{"compound": "Ti2CCl2 MXene", "method": "rev-vdW-DF2", "magnetic moment [μB per atom]": 0.00}
{"compound": "NaLi3BaTe3", "space_group": "Pmm2", "method": "PBEsol", "magnetic moment [μB per atom]": 0.00}
{"compound": "Cr2VO3(OH)3", "space_group": "Pmn21", "method": "r²SCAN+U+rVV10", "magnetic moment [μB per atom]": 0.00}
{"compound": "TiNiBe2", "space_group": "R-3m", "method": "r2SCAN", "largest atomic moment [μB]": 0.69, "magnetisation [T]": 0.20, "size of the spin polarisation at Fermi level [%]": 18, "lead of parallel spins over the best other order [meV per magnetic atom]": 0.0}